Relaxed structures from a DFT study of Al on Cd's site at the Cd core of the 30° Shockley partial in CdTe (F-43m)

They can include metastable forms and reference structures, such as a clean host or a free molecule. Learned potentials proposed many of the starting structures, and made any amorphous part.

The defect in the dipole's cell (AlCd287Te288), relaxed in r2SCAN:
576
Lattice="24.8616 -22.7179 1.0841 23.4425 22.7179 -1.3517 0 0 18.5481" pbc="T T T"
Cd 33.184 11.873 -0.669
Cd 17.084 11.753 -0.554
Te 17.123 14.615 -0.551
Cd 22.479 8.004 -0.455
Cd 30.535 8.032 -0.549
Te 22.476 10.846 -0.489
Te 30.534 10.851 -0.529
Cd 25.146 11.807 -0.491
Te 25.174 14.642 -0.463
Cd 19.814 15.552 -0.473
Cd 27.853 15.61 -0.505
Te 27.881 7.1 -0.45
Te 19.881 18.403 -0.391
Te 27.899 18.44 -0.419
Cd 22.576 19.372 -0.372
Te 25.349 3.301 -0.319
Te 33.191 3.377 -0.301
Te 30.874 -0.517 -0.142
Cd 17.449 0.374 -0.054
Cd 25.523 0.466 -0.144
Cd 33.475 0.508 -0.08
Te 20.359 -4.249 0.128
Cd 31.101 -3.371 0.107
Cd 23.017 -3.311 0.06
Te 36.619 -4.207 0.208
Te 17.765 -8.035 0.345
Cd 36.601 -7.099 0.324
Cd 15.045 -3.246 0.345
Cd 12.419 -7.074 0.614
Cd 39.335 -3.4 0.607
Te 9.739 -8.038 0.734
Te 12.4 -4.282 0.69
Cd 7.136 -3.281 0.849
Te 39.606 -0.517 0.905
Te 47.588 -0.501 0.855
Cd 44.943 0.466 0.916
Te 7.234 -0.45 0.964
Cd 4.599 0.5 1.087
Te 4.869 3.332 1.325
Cd 7.593 4.252 1.337
Cd 39.971 4.383 1.314
Te 7.653 7.106 1.441
Te 39.929 7.182 1.404
Cd 37.254 0.745 1.555
Te 13.12 3.177 1.616
Te 37.257 3.505 1.622
Cd 10.371 7.976 1.554
Cd 34.558 8.095 1.627
Te 34.507 10.9 1.644
Cd 13.069 11.783 1.642
Te 15.761 7.033 1.734
Cd 15.778 4.166 1.782
Te 31.902 6.943 1.798
Cd 18.437 7.973 1.82
Te 18.442 10.83 1.773
Te 26.5 10.873 1.83
Cd 21.12 11.776 1.828
Cd 29.17 11.83 1.775
Te 21.155 14.623 1.847
Te 29.185 14.653 1.807
Te 21.275 3.299 1.934
Al 31.938 4.291 1.877
Te 23.851 7.079 1.874
Cd 26.502 8.048 1.861
Cd 23.836 15.583 1.859
Te 23.896 18.423 1.942
Cd 26.582 19.399 1.907
Cd 13.593 0.308 1.984
Te 29.47 3.354 1.954
Cd 23.931 4.244 1.966
Te 34.887 -0.504 2.212
Te 26.905 -0.449 2.189
Cd 21.509 0.47 2.173
Cd 29.564 0.457 2.17
Te 18.875 -0.489 2.258
Cd 24.397 -18.447 2.44
Te 32.495 -4.268 2.443
Te 24.396 -4.238 2.382
Cd 27.062 -3.299 2.372
Te 21.707 -19.422 2.512
Te 24.47 -15.61 2.527
Cd 27.159 -14.66 2.5
Te 27.175 -11.816 2.523
Cd 29.863 -10.889 2.54
Te 21.788 -8.02 2.542
Te 29.85 -8.036 2.495
Cd 24.46 -7.077 2.484
Cd 35.19 -3.398 2.501
Cd 19.004 -3.313 2.452
Cd 19.182 -14.611 2.619
Te 35.245 -11.872 2.622
Cd 21.827 -10.848 2.567
Cd 32.539 -7.137 2.552
Te 16.368 -4.293 2.627
Te 19.147 -11.795 2.665
Te 37.945 -8.058 2.658
Cd 16.413 -7.103 2.671
Cd 13.752 -10.868 2.847
Te 13.745 -8.058 2.913
Cd 40.645 -7.166 2.851
Te 40.702 -4.297 2.926
Cd 43.416 -3.374 3.015
Cd 11.124 -3.277 3.035
Cd 8.412 -7.075 3.059
Te 8.441 -4.26 3.149
Te 43.596 -0.522 3.225
Cd 40.987 0.509 3.233
Te 11.189 -0.475 3.328
Cd 8.579 0.535 3.264
Te 3.266 -0.478 3.398
Cd 0.619 0.479 3.45
Te 41.173 3.316 3.624
Te 8.949 3.343 3.663
Cd 38.608 8.132 3.738
Cd 11.719 4.175 3.865
Cd 35.857 4.442 3.917
Te 11.7 7.042 3.896
Te 35.908 7.228 3.946
Cd 14.396 7.95 4.049
Te 14.406 10.825 3.976
Cd 33.183 11.872 3.975
Te 17.217 3.279 4.145
Te 33.207 3.399 4.059
Cd 30.531 8.026 4.138
Te 30.534 10.845 4.067
Cd 17.089 11.758 4.089
Te 17.126 14.619 4.089
Cd 27.853 15.612 4.133
Cd 19.883 4.219 4.243
Te 19.815 7.066 4.152
Te 27.876 7.092 4.174
Cd 22.484 8.01 4.193
Te 22.477 10.85 4.15
Cd 25.148 11.81 4.154
Te 25.174 14.644 4.175
Cd 19.816 15.554 4.168
Te 19.881 18.405 4.25
Te 27.899 18.442 4.214
Te 25.343 3.298 4.276
Cd 27.98 4.277 4.296
Cd 22.576 19.371 4.268
Te 14.905 -0.506 4.494
Te 22.881 -0.478 4.499
Te 30.871 -0.503 4.516
Cd 25.526 0.466 4.503
Cd 33.47 0.52 4.471
Cd 17.524 0.47 4.58
Cd 28.406 -18.445 4.733
Te 28.421 -4.256 4.701
Cd 31.102 -3.361 4.748
Cd 23.025 -3.311 4.697
Te 25.706 -19.405 4.754
Cd 20.423 -18.435 4.84
Te 28.488 -15.601 4.816
Cd 31.19 -14.676 4.848
Cd 23.153 -14.648 4.849
Cd 25.833 -10.872 4.84
Te 25.806 -8.031 4.804
Cd 28.485 -7.106 4.805
Te 20.371 -4.258 4.768
Te 20.468 -15.607 4.93
Te 23.152 -11.814 4.882
Te 31.212 -11.821 4.861
Cd 33.915 -10.925 4.942
Te 33.916 -8.052 4.878
Cd 20.434 -7.082 4.863
Te 36.622 -4.215 4.852
Cd 15.027 -3.282 4.943
Cd 17.806 -10.853 4.991
Te 17.77 -8.04 4.983
Cd 36.6 -7.106 4.964
Te 15.12 -11.781 5.152
Cd 12.42 -7.086 5.248
Cd 39.336 -3.395 5.245
Te 12.396 -4.284 5.347
Te 9.738 -8.037 5.368
Cd 7.139 -3.285 5.478
Te 39.594 -0.511 5.544
Te 47.584 -0.501 5.494
Te 7.249 -0.453 5.588
Cd 44.94 0.466 5.555
Cd 4.611 0.501 5.722
Cd 12.497 0.302 5.827
Cd 39.915 4.375 5.945
Te 4.879 3.332 5.962
Cd 7.609 4.246 5.995
Te 39.925 7.177 6.043
Te 7.659 7.101 6.086
Cd 37.233 0.749 6.179
Te 13.037 3.166 6.183
Te 37.198 3.512 6.235
Cd 10.381 7.956 6.237
Cd 34.555 8.154 6.281
Te 34.538 10.954 6.285
Cd 13.064 11.787 6.283
Cd 15.747 4.072 6.44
Te 15.738 6.969 6.376
Te 31.915 7.129 6.438
Te 18.435 10.809 6.412
Cd 29.184 11.812 6.396
Te 29.185 14.64 6.436
Cd 31.902 4.321 6.507
Te 23.864 7.074 6.509
Cd 18.406 7.946 6.462
Cd 26.521 8.035 6.51
Te 26.51 10.864 6.463
Cd 21.112 11.764 6.469
Te 21.153 14.614 6.486
Cd 23.834 15.579 6.499
Cd 26.585 19.397 6.544
Te 21.292 3.3 6.57
Te 29.306 3.278 6.604
Cd 23.956 4.237 6.593
Te 23.898 18.42 6.58
Te 26.867 -0.498 6.832
Te 34.849 -0.478 6.812
Cd 29.512 0.445 6.833
Cd 21.522 0.47 6.806
Te 18.887 -0.477 6.889
Te 24.379 -4.259 7.023
Cd 27.047 -3.337 7.016
Cd 24.393 -18.447 7.078
Cd 27.156 -14.659 7.134
Te 29.849 -8.035 7.128
Cd 24.452 -7.095 7.122
Te 32.493 -4.267 7.079
Cd 35.178 -3.362 7.123
Cd 18.994 -3.304 7.071
Te 21.704 -19.422 7.151
Te 24.467 -15.61 7.162
Te 27.173 -11.815 7.158
Cd 21.822 -10.857 7.205
Cd 29.861 -10.887 7.173
Te 21.78 -8.03 7.183
Cd 32.538 -7.134 7.183
Cd 19.177 -14.618 7.259
Te 35.247 -11.885 7.271
Te 19.143 -11.802 7.303
Te 37.945 -8.056 7.299
Cd 16.425 -7.074 7.3
Te 16.359 -4.271 7.257
Cd 13.782 -10.836 7.487
Cd 40.644 -7.163 7.489
Te 13.759 -8.031 7.552
Te 40.699 -4.294 7.564
Cd 8.407 -7.078 7.697
Cd 43.412 -3.371 7.654
Cd 11.084 -3.219 7.663
Te 8.426 -4.265 7.785
Te 43.588 -0.519 7.863
Cd 8.646 0.429 7.902
Cd 40.979 0.512 7.873
Te 3.27 -0.479 8.03
Cd 0.622 0.478 8.085
Te 11.235 -0.489 8.155
Te 41.153 3.321 8.248
Te 8.932 3.281 8.311
Cd 38.6 8.129 8.376
Cd 11.706 4.032 8.523
Te 11.71 6.948 8.549
Cd 35.852 4.423 8.599
Te 35.911 7.217 8.578
Te 14.401 10.815 8.61
Cd 33.182 11.884 8.614
Cd 14.379 7.939 8.674
Te 30.524 10.889 8.724
Cd 17.085 11.752 8.724
Te 17.123 14.615 8.726
Te 17.209 3.23 8.788
Te 33.279 3.321 8.803
Te 19.816 7.053 8.782
Te 27.891 7.086 8.819
Cd 22.486 7.997 8.824
Cd 30.539 8.071 8.765
Te 22.483 10.841 8.784
Cd 25.156 11.802 8.785
Te 25.178 14.638 8.81
Cd 19.814 15.552 8.804
Cd 27.857 15.605 8.762
Te 25.307 3.292 8.934
Cd 19.861 4.203 8.866
Cd 27.951 4.257 8.923
Te 19.88 18.404 8.886
Te 27.901 18.437 8.851
Cd 22.575 19.372 8.904
Te 14.866 -0.552 8.96
Te 22.866 -0.484 9.143
Te 30.881 -0.517 9.149
Cd 25.512 0.462 9.141
Cd 33.49 0.511 9.146
Cd 17.45 0.376 9.218
Te 28.419 -4.271 9.341
Cd 23.012 -3.316 9.334
Te 25.704 -19.405 9.39
Cd 28.404 -18.447 9.365
Te 25.805 -8.039 9.442
Cd 28.485 -7.118 9.444
Te 20.355 -4.251 9.4
Cd 31.098 -3.364 9.386
Cd 20.407 -18.439 9.472
Te 28.483 -15.602 9.451
Cd 23.152 -14.653 9.487
Cd 31.181 -14.67 9.48
Te 23.151 -11.819 9.519
Te 31.209 -11.816 9.496
Cd 25.833 -10.879 9.479
Te 33.913 -8.04 9.513
Cd 20.429 -7.075 9.502
Te 36.614 -4.202 9.478
Te 20.467 -15.611 9.568
Cd 33.908 -10.908 9.571
Cd 17.808 -10.848 9.628
Te 17.766 -8.033 9.617
Cd 36.598 -7.092 9.598
Cd 15.046 -3.241 9.617
Te 15.126 -11.781 9.791
Cd 12.421 -7.068 9.888
Cd 39.329 -3.392 9.882
Te 9.741 -8.026 10.006
Te 12.401 -4.275 9.962
Cd 7.137 -3.28 10.121
Te 47.584 -0.5 10.13
Te 39.592 -0.51 10.183
Te 7.234 -0.45 10.237
Cd 44.938 0.467 10.192
Cd 4.599 0.499 10.361
Te 4.87 3.332 10.599
Cd 7.594 4.253 10.61
Cd 39.945 4.378 10.596
Te 7.653 7.106 10.715
Te 39.931 7.18 10.68
Cd 37.236 0.754 10.842
Cd 10.371 7.977 10.827
Te 13.125 3.18 10.89
Te 37.238 3.513 10.906
Cd 34.542 8.143 10.9
Te 34.537 10.948 10.918
Cd 13.066 11.789 10.917
Te 15.765 7.033 11.009
Te 18.448 10.828 11.047
Cd 29.174 11.84 11.048
Cd 15.785 4.167 11.057
Cd 31.942 4.291 11.141
Te 23.862 7.076 11.149
Te 31.91 7.112 11.064
Cd 18.443 7.971 11.094
Cd 26.524 8.032 11.135
Te 26.509 10.864 11.103
Cd 21.127 11.771 11.101
Te 21.16 14.62 11.12
Te 29.186 14.664 11.081
Cd 23.842 15.58 11.133
Te 21.268 3.297 11.209
Te 29.318 3.286 11.235
Cd 23.928 4.238 11.241
Te 23.899 18.421 11.214
Cd 26.587 19.394 11.18
Cd 13.599 0.311 11.26
Cd 21.506 0.47 11.447
Cd 29.517 0.457 11.447
Te 18.872 -0.486 11.532
Te 26.873 -0.498 11.463
Te 34.867 -0.498 11.48
Cd 27.045 -3.335 11.648
Cd 24.386 -18.449 11.714
Te 24.378 -4.261 11.656
Te 32.494 -4.274 11.716
Cd 19.007 -3.309 11.726
Te 21.694 -19.42 11.784
Te 24.467 -15.612 11.801
Cd 27.156 -14.663 11.774
Te 27.173 -11.819 11.797
Cd 21.825 -10.856 11.841
Cd 29.862 -10.893 11.814
Te 21.781 -8.029 11.816
Te 29.848 -8.042 11.769
Cd 24.453 -7.096 11.758
Cd 32.538 -7.139 11.825
Cd 35.183 -3.375 11.766
Cd 19.18 -14.615 11.894
Te 35.244 -11.87 11.896
Te 19.147 -11.799 11.939
Te 37.941 -8.05 11.934
Cd 16.424 -7.091 11.944
Te 16.37 -4.283 11.901
Cd 13.778 -10.841 12.121
Cd 40.642 -7.162 12.125
Te 13.756 -8.035 12.188
Te 40.696 -4.294 12.2
Cd 8.414 -7.068 12.332
Cd 43.41 -3.371 12.289
Cd 11.126 -3.273 12.309
Te 8.443 -4.253 12.422
Te 43.588 -0.519 12.5
Cd 8.579 0.535 12.537
Cd 40.979 0.514 12.506
Te 11.191 -0.47 12.601
Te 3.267 -0.481 12.672
Cd 0.621 0.477 12.723
Te 8.95 3.344 12.936
Te 41.161 3.32 12.906
Cd 38.598 8.128 13.008
Cd 11.721 4.176 13.138
Cd 35.854 4.421 13.239
Te 11.701 7.044 13.17
Te 35.91 7.216 13.203
Te 14.407 10.827 13.248
Cd 33.183 11.886 13.24
Cd 14.397 7.952 13.322
Te 17.221 3.281 13.422
Te 19.821 7.066 13.428
Cd 30.539 8.072 13.369
Te 22.485 10.847 13.425
Te 30.526 10.891 13.362
Cd 17.091 11.759 13.36
Cd 25.157 11.806 13.423
Te 17.126 14.62 13.361
Te 25.178 14.642 13.449
Cd 19.818 15.553 13.438
Cd 27.858 15.607 13.413
Te 33.28 3.325 13.497
Cd 19.89 4.219 13.523
Cd 27.95 4.258 13.532
Te 27.891 7.087 13.454
Cd 22.493 8.004 13.464
Te 19.882 18.405 13.52
Te 27.902 18.439 13.49
Cd 22.578 19.37 13.54
Te 25.307 3.294 13.572
Te 14.906 -0.501 13.771
Te 22.871 -0.484 13.775
Te 30.879 -0.517 13.774
Cd 25.516 0.464 13.765
Cd 33.488 0.513 13.788
Cd 17.526 0.472 13.856
Te 25.705 -19.406 14.024
Cd 28.405 -18.445 14.005
Te 20.367 -4.261 14.043
Te 28.418 -4.27 13.976
Cd 31.096 -3.362 14.016
Cd 23.021 -3.315 13.971
Cd 20.412 -18.437 14.116
Te 28.488 -15.601 14.09
Cd 23.151 -14.651 14.125
Cd 31.19 -14.676 14.122
Te 31.212 -11.821 14.136
Cd 25.831 -10.878 14.116
Te 25.804 -8.038 14.08
Cd 20.434 -7.085 14.138
Cd 28.483 -7.117 14.081
Te 36.609 -4.198 14.129
Te 20.467 -15.609 14.206
Te 23.15 -11.817 14.158
Cd 33.914 -10.924 14.216
Te 33.915 -8.051 14.152
Cd 36.595 -7.09 14.237
Cd 15.03 -3.277 14.219
Cd 17.809 -10.854 14.266
Te 17.771 -8.041 14.258
Te 15.126 -11.782 14.426
Cd 12.424 -7.077 14.523
Cd 39.326 -3.393 14.518
Te 9.741 -8.022 14.644
Te 12.398 -4.275 14.622
Cd 7.14 -3.285 14.753
Te 39.584 -0.508 14.818
Te 47.586 -0.502 14.767
Cd 44.941 0.465 14.826
Te 7.25 -0.452 14.863
Cd 4.612 0.5 14.995
Cd 12.495 0.303 15.102
Te 4.879 3.332 15.234
Cd 39.926 4.38 15.243
Cd 7.609 4.247 15.267
Te 39.925 7.181 15.316
Te 7.659 7.101 15.36
Cd 37.237 0.759 15.489
Te 13.036 3.168 15.457
Cd 10.381 7.957 15.51
Cd 34.554 8.156 15.516
Te 34.538 10.955 15.55
Te 37.21 3.519 15.573
Te 15.738 6.969 15.649
Cd 13.064 11.79 15.553
Cd 15.746 4.073 15.714
Te 31.914 7.132 15.692
Cd 18.406 7.947 15.733
Te 18.435 10.809 15.684
Te 26.51 10.867 15.743
Cd 21.112 11.764 15.737
Cd 29.185 11.815 15.698
Te 29.185 14.643 15.725
Cd 31.905 4.326 15.779
Te 23.867 7.076 15.789
Cd 26.523 8.039 15.76
Te 21.154 14.614 15.757
Cd 23.834 15.579 15.769
Cd 26.586 19.397 15.818
Te 21.294 3.301 15.858
Te 29.31 3.278 15.863
Cd 23.958 4.239 15.893
Te 23.899 18.42 15.852
Te 26.868 -0.498 16.097
Te 34.854 -0.464 16.147
Cd 29.513 0.444 16.067
Cd 21.522 0.47 16.082
Te 18.888 -0.477 16.166
Cd 24.396 -18.447 16.349
Te 24.378 -4.259 16.297
Te 32.494 -4.266 16.349
Cd 18.995 -3.305 16.347
Cd 27.046 -3.337 16.283
Te 21.708 -19.423 16.42
Te 24.469 -15.61 16.437
Cd 27.157 -14.658 16.409
Te 27.174 -11.815 16.434
Cd 29.862 -10.887 16.449
Te 29.85 -8.035 16.406
Cd 24.452 -7.095 16.396
Cd 35.178 -3.352 16.414
Cd 19.178 -14.617 16.533
Te 35.247 -11.884 16.545
Cd 21.822 -10.856 16.481
Te 21.78 -8.029 16.459
Cd 32.539 -7.133 16.457
Te 16.36 -4.272 16.533
Te 19.143 -11.801 16.581
Te 37.944 -8.053 16.568
Cd 16.426 -7.075 16.574
Cd 13.783 -10.836 16.754
Te 13.76 -8.031 16.826
Cd 40.644 -7.163 16.76
Te 40.7 -4.294 16.833
Cd 43.415 -3.373 16.924
Cd 11.085 -3.217 16.939
Cd 8.408 -7.077 16.975
Te 8.426 -4.264 17.063
Te 43.594 -0.522 17.135
Cd 40.985 0.507 17.136
Cd 8.646 0.428 17.178
Te 3.272 -0.479 17.303
Te 11.235 -0.487 17.431
Cd 0.624 0.478 17.358
Te 41.18 3.314 17.528
Te 8.93 3.281 17.584
Cd 38.601 8.127 17.647
Cd 11.703 4.033 17.796
Te 11.709 6.948 17.823
Te 35.898 7.221 17.834
Cd 35.837 4.436 17.909
Cd 14.378 7.939 17.945
Te 14.401 10.815 17.88
Te 17.204 3.228 18.064
Cd 19.854 4.204 18.145
Te 19.811 7.054 18.057
Te 14.866 -0.557 18.236
Cd 27.985 4.284 18.155
Te 22.877 -0.477 18.419
Cd 28.407 -18.446 18.638
Te 28.42 -4.262 18.615
Te 25.707 -19.405 18.663
Cd 20.428 -18.436 18.747
Te 28.484 -15.601 18.725
Te 25.807 -8.033 18.718
Cd 28.485 -7.111 18.719
Te 20.471 -15.608 18.842
Cd 31.182 -14.67 18.755
Cd 23.155 -14.65 18.762
Te 23.153 -11.816 18.795
Te 31.21 -11.816 18.771
Cd 25.834 -10.874 18.754
Cd 33.909 -10.907 18.846
Te 33.914 -8.039 18.788
Cd 20.429 -7.074 18.777
Cd 17.802 -10.849 18.904
Te 15.117 -11.785 19.065
